{"compound": "arsenopyrite-type P2Rh", "method": "r2SCAN+rVV10//rev-vdW-DF2", "remark": "not checked against measurements", "ΔG_f at T = 200 °C (harmonic, reference states: solid Rh, black P) [eV atom⁻¹]": -0.717, "ΔG_f at T = 300 °C (harmonic, reference states: solid Rh, black P) [eV atom⁻¹]": -0.711, "ΔG_f at T = 400 °C (harmonic, reference states: solid Rh, black P) [eV atom⁻¹]": -0.704}
{"compound": "non-crystalline In–Ga–Zn oxide with [In]:[Ga]:[Zn] = 1:3:6", "system": "O atom (neighbours Ga at 1.84 Å (which has 4 O), Ga at 1.87 Å (4 O), In at 2.09 Å (5 O)), non-defective cell, melt-quench realization 2, spectrum broadened by 1 eV, photon energies calibrated using the experimental ZnO peak", "method": "r2SCAN with a full core hole", "remark": "not checked against measurements; a learned potential made the glass", "X-ray absorption cross-section σ at O K-edge peak 1 of 3 [Mb]": 0.98, "O K-edge absorption cross section at the 2nd of 3 peaks [Mb]": 1.26, "maximum cross-section of the 3rd of 3 peaks in the O K-edge absorption spectrum [Mb]": 0.35}
{"compound": "non-crystalline In–Ga–Zn oxide with [In]:[Ga]:[Zn] = 2:3:1", "system": "Ga atom (bonded to 5 O; 2.56 Å from the defect) at interstitial H (charge -1; as a hydroxyl; nearest metals Zn at 2.5 Å, Ga at 2.5 Å, Ga at 2.6 Å, Ga at 2.8 Å and Ga at 3.2 Å)", "method": "LAK on r2SCAN geometries", "remark": "such values missed their lab check; a learned potential made the glass; metals trap two of the electrons, and in HSE06 such forms are almost never as stable as charge +1", "⁷¹Ga quadrupolar coupling constant C_Q [MHz]": -7.6}
{"compound": "a free-standing (112) film of 8 cation layers cut from tetragonal (P42/nmc) ZrO2", "system": "indexed on a 3.6 × 3.6 × 5.2 Å cell, with 1 H2O taken up on each face per 37 Å² cell", "method": "r2SCAN+rVV10", "remark": "not checked against measurements; it may have no barrier to the lower form; only metastable", "interlayer separation Δz between cation planes 1 and 2 (plane 1 at the surface, two-face average) [angstrom]": 1.677, "interlayer separation Δz between cation planes 2 and 3 (plane 1 at the surface, two-face average) [angstrom]": 1.886, "interlayer separation Δz between cation planes 3 and 4 (plane 1 at the surface, two-face average) [angstrom]": 1.824, "interlayer separation Δz between cation planes 4 and 5 (plane 1 at the surface, two-face average) [angstrom]": 1.804}
{"compound": "SiH2F2 surface species on NiSi(010) with Ni and Si in the outermost layer (axis lengths b < a < c)", "method": "rev-vdW-DF2", "remark": "this method missed its lab check", "adsorption energy, with more negative values meaning stronger binding [eV]": -0.82, "formation energy referenced to gas-phase HF, SiH4 and H2 [eV]": -3.29}
{"compound": "CF2 adsorbed on α-cristobalite SiO2(101) with 4.9 Si-CH3 per nm²", "system": "coverage 0.61 per nm², reacted: CHF2 (with H from the surface, on C)", "method": "r2SCAN+rVV10", "remark": "not checked against measurements; other products may be lower", "reactive adsorption energy E_ads vs. gas-phase adsorbate (more negative = stronger binding) [eV]": -2.82}
{"compound": "cubic HfN", "space_group": "Fm-3m", "system": "Na interstitial migration", "method": "optB86b-vdW on r2SCAN geometries", "remark": "not checked against measurements", "migration barrier in all three dimensions [eV]": 1.26, "formation energy of the highest transition state for Na migration, referenced to bulk Na [eV]": 10.91}
{"compound": "isolated HfO2(101) slab of 6 cation layers cleaved from the bulk polar orthorhombic Pmn21 phase", "system": "indexed to lattice parameters 3.4, 5.1 and 3.8 Å, clean slab, sides designated by its bulk-truncated polarization", "method": "one-shot HSE06 on r2SCAN+rVV10 orbitals and geometries", "remark": "not checked against measurements; the film left that phase as it relaxed, and what it became depends on the search", "surface excess energy per unit area relative to the parent crystal, averaged over both sides [J m⁻²]": 1.106, "energy with respect to the bulk monoclinic (P21/c) phase [meV per cation]": 437.0}
{"compound": "Zn adatom on substrate-free graphene with a V_2 (divacancy) defect", "method": "r2SCAN+rVV10", "remark": "this method missed its lab check", "E_bind at the most favourable binding site, free-atom reference, positive when bound [eV]": 3.30, "E_TS (through-sheet penetration, free atom = 0) [eV]": 0.03, "energy change on moving one Zn atom from the bulk to its most stable site [eV]": -1.62, "formation energy of the pass-through transition state, referenced to bulk Zn [eV]": 1.71, "energy at the global minimum site vs. adatom on the pristine sheet [eV]": -3.16, "energy at the top of the pass-through path measured from the adatom state on the pristine monolayer [eV]": 0.17}
{"compound": "InAl7N8", "space_group": "Cm", "system": "P on In's site, an ordered alloy", "method": "HSE06", "remark": "a further charge may be stable", "most positive stable charge [e]": 2, "q_min (lowest stable charge state) [e]": 0.00}
{"compound": "isolated neutral As–Y diatomic system", "system": "spin-polarized (unrestricted), lowest state found", "method": "scalar-relativistic r2SCAN", "expectation value of the total spin-squared operator S² at r = 2.2 Å": 0.00}
{"compound": "rutile O2Sn", "space_group": "P4_2/mnm", "system": "vacant Sn site, charge -1, spin 1/2, about C1 symmetry, nucleus: O with 3 Sn at 2.05 to 2.09 Å, 2.57 Å from the atom with the most spin", "method": "HSE06", "remark": "the state is in doubt", "oxygen-17 hyperfine interaction tensor eigenvalue closest to zero [MHz]": -4.42, "intermediate-magnitude principal value of the ¹⁷O hyperfine tensor [MHz]": -4.96, "¹⁷O A-tensor eigenvalue of largest magnitude [MHz]": -22.8, "core-polarization contribution to the ¹⁷O isotropic hyperfine coupling constant [MHz]": 4.59}
{"compound": "near-interface N dangling bond back-bonded to two Si and one Ga for Si3N4 on polar GaN faces", "system": "1.1 Å into the amorphous Si3N4 from interface 1, the Ga face, (0001), of GaN against Si3N4, total charge 0, reaction: N• + H2 → N-H + H", "method": "r2SCAN+rVV10", "remark": "one path at one site in one model; the released atom ends up bonded, not free; not checked against measurements", "E_IS − E(DB⁰) − E(H2, gas) [eV]": 1.71, "E_TS − E(DB⁰) − E(H2, gas) [eV]": 1.90, "reaction energy from isolated reactants to isolated products [eV]": 0.60}
{"compound": "non-crystalline In–Ga–Zn oxide with [In]:[Ga]:[Zn] = 10:1:1", "system": "O atom (bonded to 4 In at 2.08 to 2.37 Å), quenched sample no. 3, free of defects", "method": "LAK on r2SCAN geometries", "remark": "such values missed their lab check; a learned potential made the glass; the sign means little, as η is near 1", "oxygen-17 quadrupolar coupling C_Q [MHz]": 2.49}
{"compound": "zincblende GeSi", "system": "pair made of a vacant Ge site and Si-site Sb, ordered alloy, total magnetic moment 0 μB for q = -1 and 1 μB for q = -2", "method": "r2SCAN", "remark": "it has rearranged away from the named sites; the same atoms are lower as another defect; such values missed their lab check", "reorganisation energy λ for q = -2, starting at the q = -1 equilibrium geometry [eV]": 0.22}
{"compound": "hexagonal CW", "space_group": "P-6m2", "system": "Mn interstitial migration", "method": "r2SCAN", "QTAIM charge of Mn in the ground-state configuration [e]": 0.07, "m_Mn, lowest-energy state [μ_B]": 0.0, "defect-induced volume change upon relaxation, lowest-energy state [Å3]": 14.3, "nearest manganese-carbon separation in the lowest-energy state [angstrom]": 1.86, "nearest manganese-tungsten separation in the lowest-energy state [angstrom]": 2.32}
{"compound": "one In atom on free-standing graphene with a divacancy whose 4 rim atoms are replaced by N and O in turn", "method": "HSE06+rVV10 on r2SCAN+rVV10 geometries", "remark": "the same calculation in r2SCAN+rVV10 missed its lab check", "E_bind at the most favourable binding site, free-atom reference, positive when bound [eV]": 2.51, "E_TS (through-sheet penetration, free atom = 0) [eV]": -0.03, "energy at the global minimum site vs. adatom on the pristine sheet [eV]": -1.57, "energy at the top of the pass-through path measured from the adatom state on the pristine monolayer [eV]": 0.91}
{"compound": "the reaction CH3C(CH3)CH3* → CH3C(CH2)CH3* + H* on Si-terminated tetragonal WSi2(112)", "method": "r2SCAN+rVV10//rev-vdW-DF2", "remark": "not checked against measurements", "reaction energy for separately adsorbed reactants and products [eV]": 0.17}
{"compound": "bare, unpassivated (0001) surface of the α polymorph of Al2O3", "system": "surface O atom (bonded to 3 Al, and to Al of the adsorbate; 0.2 Å below the adsorbate-free surface's top heavy atom; one of 3 alike) beside reacted AlMe2(OiPr) (split into C4H10AlO (on Al and O) and CH3 (on Al)), adsorbed at an areal density of 0.73/nm²", "method": "r2SCAN+rVV10", "remark": "other products may be lower", "smallest bond length d(O–Al) [angstrom]": 1.79, "distance from O to its farthest bonded Al neighbor [angstrom]": 1.97, "O–Al bond length to the adsorbate [angstrom]": 1.92}
{"compound": "hexagonal Be2Re", "space_group": "P6_3/mmc", "system": "crystal structure from r2SCAN", "method": "HSE06 + Boltzmann transport with a constant mean free path", "remark": "not checked against measurements", "transverse orbital magnetoresistance Δρ/ρ at Bλ = 100 T nm (averaged over three axes) [%]": 1.2, "transverse orbital magnetoresistance Δρ/ρ at Bλ = 1000 T nm (averaged over three axes) [%]": 38, "orbital LMR at B × MFP = 100 T nm (mean of three axes) [%]": 0.63, "orbital LMR at B × MFP = 1000 T nm (mean of three axes) [%]": 14}
{"compound": "wurtzite Al0.75Sc0.25N containing 16.7 at.% gadolinium relative to total cations", "system": "σ = 0, monodomain, single SQS configuration, Al28Sc12Gd8N48", "method": "r2SCAN+rVV10", "remark": "this method missed its lab check", "d33 [pm/V]": 22.7, "d31 [pm/V]": -9.0, "d15 [pm/V]": -4.0, "piezoelectric strain coefficient d33,f of a laterally clamped film, along c [pm/V]": 11.52}
{"compound": "wurtzite ZnO", "system": "(0001) film at -3% biaxial strain, uniform polarization reversal through the layered hexagonal structure", "method": "LDA", "remark": "not checked against measurements", "polarisation switching barrier [meV per formula unit]": 490.4}
{"compound": "3C-CSi", "system": "pair made of a vacant C site and C-site B, in the energetically most favorable arrangement on its migration route", "method": "PBEsol", "remark": "not checked against measurements", "trace of the relaxation volume tensor for q = +1, E_F at the VBM [Å3]": 3.8, "charge-state +1 relaxation volume, Fermi level pinned to the conduction band edge [Å3]": 3.2}
{"compound": "CH3NCH2 on Al/Sc-terminated Al3Sc(111)", "method": "RPBE//rev-vdW-DF2", "remark": "the same calculation in rev-vdW-DF2 missed its lab check on binding energies", "adsorption free energy in the harmonic approximation at 200 °C and 10 Pa [eV]": 0.26, "adsorption free energy in the harmonic approximation at 300 °C and 10 Pa [eV]": 0.54, "adsorption free energy in the harmonic approximation at 400 °C and 10 Pa [eV]": 0.80}